Calculated properties

r²SCAN0 gives LiZnN (P42/mmc) (remark: doubtful: it includes the strain energy of another functional's geometry) a configurational energy (F-43m ordering taken as zero) of 103.8 meV atom⁻¹. DFT-PBE predicts that PtCdPb (P-42m) (remark: doubtful) has a configurational energy (F-43m ordering taken as zero) of 26.68 meV atom⁻¹. PET-OMat-S (machine-learned potential) gives PtPdSi (P4/nmm) a configurational energy (F-43m ordering taken as zero) of 3.615 meV atom⁻¹. DFT-r2SCAN gives BaO6SrTiZr (P42/mmc, No. 131) a configurational energy (F-43m ordering taken as zero) of -2.294 meV atom⁻¹. PBE0 predicts that BaO6PbSnTi (P4/nmm, No. 129) (remark: doubtful: it includes the strain energy of another functional's geometry) has a configurational energy (F-43m ordering taken as zero) of -1.021 meV atom⁻¹. HSEsol gives BaHfO6SrZr (P4/nmm, No. 129) (remark: doubtful: it includes the strain energy of another functional's geometry) a configurational energy (F-43m ordering taken as zero) of 0.325 meV atom⁻¹. optB86b-vdW gives BiLuPt (P4/nmm, No. 129) (remark: doubtful: it includes the strain energy of another functional's geometry) a configurational energy (F-43m ordering taken as zero) of 228.0 meV atom⁻¹. HSEsol gives CsRbMnHgF6 (P42/mmc) (remark: doubtful: it includes the strain energy of another functional's geometry) a configurational energy (F-43m ordering taken as zero) of -65.45 meV atom⁻¹. PBE+U gives O4SiTi (P4122, No. 91) a configurational energy (F-43m ordering taken as zero) of 19.39 meV atom⁻¹. PBE0 gives CuLiS (P42/mmc, No. 131) (remark: doubtful: it includes the strain energy of another functional's geometry) a configurational energy (F-43m ordering taken as zero) of 20.80 meV atom⁻¹. SCAN gives ScAuGe (P42/mmc) (remark: doubtful: it includes the strain energy of another functional's geometry) a configurational energy (F-43m ordering taken as zero) of 397.0 meV atom⁻¹. AM05 gives BaSrHfNbO6 (P42/mmc) (remark: doubtful: it includes the strain energy of another functional's geometry) a configurational energy (F-43m ordering taken as zero) of -2.159 meV atom⁻¹. DFT (LDA) gives LaPbAlTiO6 (P4/nmm) (remark: doubtful: it includes the strain energy of another functional's geometry) a configurational energy (F-43m ordering taken as zero) of 8.839 meV atom⁻¹. DFT-r2SCAN gives BaBiHfNaO6 (P42/mmc, No. 131) a configurational energy (F-43m ordering taken as zero) of 1.801 meV atom⁻¹. DFT-PBEsol predicts that KNbO6SrZr (P4/nmm, No. 129) has a configurational energy (F-43m ordering taken as zero) of 26.26 meV atom⁻¹. WC predicts that BaSrHfSnO6 (P42/mmc) (remark: doubtful: it includes the strain energy of another functional's geometry) has a configurational energy (F-43m ordering taken as zero) of 5.562 meV atom⁻¹.